Computed values

r2SCAN+U+rVV10 run on triclinic Bi2FePdO6 (P1) finished: maximum atomic magnetic moment μ_max = 3.77 μ_B, μ_0M_s = 0.00 T, energy of the lowest non-ferromagnetic order relative to the ferromagnetic state = -85 meV per magnetic atom
r2SCAN+U+rVV10 run on monoclinic CuZn9O10 (Cm) finished: maximum atomic magnetic moment μ_max = 0.71 μ_B, μ_0M_s = 0.00 T, energy of the lowest non-ferromagnetic order relative to the ferromagnetic state = -1 meV per magnetic atom
DFT (r2SCAN) run on monoclinic Ga7Ge2 (C2/m) finished: E_form = 0.04 eV per atom
DFT (r2SCAN) run on tetragonal Mn2PtGe (P4/mmm) finished: E_form = -0.43 eV per atom
r2SCAN+D4 run on monoclinic La4SbO4I (P2/m) finished: cell volume per atom = 22.7 Å³ per atom
DFT (r2SCAN) run on TiIn2Ge (Pc) finished: theoretical density = 6.76 g/cm³, cohesion energy = 3.64 eV per atom, N(E_F) = 0.47 per eV per atom
hybrid DFT (HSE06) run on Li4CaSeI4 (I4/mmm) finished: calculated electronic band gap = 3.94 eV
r2SCAN+U run on rhombohedral BaCo2RuO5 (R-3m) finished: E_form = -1.68 eV per atom
DFT (r2SCAN) run on triclinic SrInRhO4 (P-1) finished: E_form = -1.90 eV per atom
r2SCAN+U run on tetragonal Li2CrVO4 (P4_122) finished: E_form = -2.44 eV per atom
DFT (r2SCAN) run on orthorhombic Hf3WN6 (P222_1) finished: magnetic moment = 0.00 μ_B/atom
DFT (r2SCAN) run on triclinic CoSn2Si2 (P1) finished: N(E_F) = 0.21 per eV per atom
DFT (r2SCAN) run on orthorhombic Ti3Si4 (Cmcm) finished: shear modulus of elasticity = 85 GPa, E = 212 GPa
r2SCAN+U run on monoclinic Ni2Ga2O5 (P2_1/m) finished: maximum atomic magnetic moment μ_max = 1.71 μ_B, energy of the lowest non-ferromagnetic order relative to the ferromagnetic state = -66 meV per magnetic atom
PBEsol+DMFT at 600 K, paramagnetic run on cubic MnP2O7 (Pa-3), double counting: following, bands: pbesol, kelvin: 600 finished: max. long-lived local moment m_z (DMFT, PM phase) = 2.93 μ_B, maximum instantaneous local moment along a single axis (DMFT) = 3.12 μ_B
DFT (r2SCAN) run on orthorhombic NdInVN3 (Imm2) (remark: 4f moments left out) finished: magnetic moment = 0.00 μ_B/atom
DFT (r2SCAN) run on monoclinic Sr3TiO5 (C2/c), NM calculation finished: cell volume per atom = 14.6 Å³ per atom
r2SCAN+rVV10 run on Al2TiTe5 (C2/m) (remark: the magnetic order is undecided) finished: magnetic moment = 0.03 μ_B/atom
DFT (r2SCAN) run on Ga2SiO5 (Cmc21) finished: theoretical density = 3.81 g/cm³, E_compound − E_competing phases = 95 meV atom⁻¹, cohesion energy = 5.41 eV per atom
DFT (r2SCAN) run on tetragonal ZnGa2S4 (zinc thiogallate) (P-42m), (1 0 1) surface (remark: may be polar) finished: surface formation energy = 0.75 J m-2
DFT (r2SCAN) run on rhombohedral Ba3Sb2O8(10-11) surface (R-3m) finished: surface formation energy = 0.60 J m-2
r2SCAN+rVV10 run on triclinic Bi2IrTe5 (P-1) finished: cell volume per atom = 32.6 Å³ per atom
DFT (r2SCAN) run on Li6Ta3Cl13 (Fm-3m) finished: B_0 = 7 GPa
DFT (r2SCAN) run on zinc-blende lithium iodide (F-43m) finished: magnetic moment = 0.00 μ_B/atom
DFT (r2SCAN) run on tetragonal MgCu2Ag (P4mm) finished: cell volume per atom = 14.7 Å³ per atom
DFT (r2SCAN) run on PaRu3B (Pm-3m), (110) surface finished: E_vac − E_F = 3.86 eV
HSEsol run on K2ZnSb2Te5 (P21/m) finished: E_form = -0.56 eV per atom
DFT (r2SCAN) run on tetragonal WGa (P4/nmm) finished: theoretical density = 13.71 g/cm³, E_compound − E_competing phases = 150 meV atom⁻¹, cohesion energy = 5.31 eV per atom, N(E_F) = 0.41 per eV per atom
DFT (r2SCAN) run on orthorhombic In2SiO5 (Immm) finished: theoretical density = 5.85 g/cm³, E_compound − E_competing phases = 282 meV atom⁻¹, cohesion energy = 4.98 eV per atom
DFT (r2SCAN) run on AlB2-type gadolinium diboride finished: cell volume per atom = 12.4 Å³ per atom
DFT (r2SCAN) run on monoclinic Cu2NbO4F (P2_1/c) finished: cell volume per atom = 11.2 Å³ per atom
DFT (r2SCAN) run on Mo3B2 (P4/mbm) finished: cell volume per atom = 11.4 Å³ per atom